Calculations on Mn$_2$CdO$_4$ [I4$_1$/amd] (face: (1 0 1)) with r2SCAN meta-GGA yield a (101) surface energy (lowest-energy termination) of 1.12 J/m2.